Calculations on Mn3Au (space group P4/mmm) with r2SCAN yield a formation energy per atom of -0.23 eV atom⁻¹.